With a mean-field microkinetic model on optB88-vdW//rev-vdW-DF2 (worse than guessing on published processes), we obtain for the TiF<sub>4</sub>/Si<sub>3</sub>H<sub>8</sub> thermal ALD process for TiSi<sub>2</sub> on Si-terminated C49 TiSi<sub>2</sub>(021) (a < c < b setting) (doses: 10 Pa for 2 s then 100 Pa for 10 s, with 5 s purges) (remark: this model missed its lab check; some by-products' volatility is assumed; self-limited growth) a net Si GPC at 200 °C of 7.8 atoms/nm² and a net Ti GPC at 200 °C of 3.9 atoms/nm².